| Compound | Symmetry | Case | Functional | Remark | Result |
|---|---|---|---|---|---|
| As<sub>2</sub>KTa | I-42d | - | HSE06 | - | unit cell dimension a 7.121 Å; length of lattice vector c 10.77 Å; density ρ 4.499 g/cm³; average nearest-neighbor distance ⟨d<sub>NN</sub>⟩ 2.682 Å |
| AgCu<sub>2</sub>Sn<sub>2</sub> | P-6m2 | on the lattice of PdCu2Sn2 | PBEsol | - | electronic density of states near the Fermi level (within about 0.2 eV) 0.368 states/eV per atom; isotropically averaged Drude plasma energy 6.729 eV; free-carrier plasma energy in the ab plane 7.089 eV; ħω_p,c 5.945 eV; product of resistivity and electron mean free path, averaged over directions 10.52 10⁻¹⁶ Ω m²; in-plane ρλ product 9.834 10⁻¹⁶ Ω m² |
| RbKAg2Se2 | P4mm | - | HSE06 | - | calculated bandgap energy 1.40 eV |
| AuBi | Cmcm | - | r²SCAN | without LO-TO splitting | ω<sub>max</sub>(Γ) 147 1/cm |
| Ag<sub>2</sub>Br<sub>6</sub>GeSn | R3 | -4.5% uniaxial strain along [0001], other dimensions held | r²SCAN | without LO-TO splitting | ω<sub>max</sub>(Γ) 194 1/cm |
| GeLa<sub>4</sub>Sn<sub>3</sub> | Cm | - | r²SCAN | - | density ρ 6.588 g/cm³; average nearest-neighbor distance ⟨d<sub>NN</sub>⟩ 3.097 Å; unit cell dimension a 9.616 Å; unit-cell parameter b 8.720 Å; length of lattice vector c 6.391 Å; β angle of the conventional unit cell 112.2 degrees |
| cubic BaFeO<sub>3</sub> | Pm-3m | +2.4% biaxial strain in the (111) plane | HSE06 | - | calculated bandgap energy 0.00 eV |
| In<sub>2</sub>N<sub>3</sub>Sc | P3m1 | +2% biaxial strain in the (0001) plane, other dimensions held | PET-MAD-S 1.6 (machine-learned potential) | - | E(ε) − E(0) 11.87 meV/atom; direction-averaged in-plane stress σ<sub>ip</sub> (positive for tension) 5.975 GPa |